Crystal  Symmetry  Case  Method  Calculated E<sub>gap</sub> [eV]
NaS  Cmce  +2.25% shear strain between [100] and [010]  LDA  1.53
Al<sub>7</sub>GaP<sub>2</sub>As<sub>6</sub>  No. 6  (100) in-plane biaxial strain of -1%  TASK  2.27
La2S2Se  R-3m  -  CAM-B3LYP  6.13
PdNb<sub>3</sub>O<sub>8</sub>  No. 8  -  r2SCAN+rVV10  0.00
Zn<sub>2</sub>CdMgO<sub>4</sub>  No. 156  -  PBEsol+D3(BJ)  0.54
C<sub>10</sub>H<sub>12</sub>N<sub>2</sub>O<sub>8</sub>S<sub>2</sub>  No. 2  under an applied pressure of 1.5 GPa  r2SCAN+D3(BJ)  3.89
In<sub>2</sub>AgAu<sub>3</sub>  No. 156  -  HSE  0.00
double perovskite Mn<sub>2</sub>NdBaO<sub>6</sub>  -  -  HSE  0.00